DFT results

BaNiTeO6 (space group P312) by GW (G0W0@r2SCAN) -> calculated least direct gap 2.83 eV, quasiparticle weight at valence top 0.69, quasiparticle weight at conduction bottom 0.70, calculated band gap with spin-orbit coupling 2.79 eV, calculated least direct gap with spin-orbit coupling 2.79 eV
InSnSbSe (space group R3m), 119Sn Mössbauer spectrum by r2SCAN+rVV10 -> isomer shift against CaSnO3 or SnO2 (Sn) 3.27 mm/s, quadrupole splitting (Sn) 1.55 mm/s, field gradient Vzz (Sn) -18.7 ×10²¹ V/m², field gradient's asymmetry (Sn) 0.00
Ba2Pd6BSb (space group R-3m) by r²SCAN -> shear modulus 28.3 GPa, Young's modulus 76.6 GPa, Poisson ratio 0.36, density 8.42 g/cm³, hydrostatic bulk modulus 88.4 GPa, universal anisotropy index 0.34
Mg2Ni12P7 (space group P-6) by r²SCAN -> volume 11.8 Å³/atom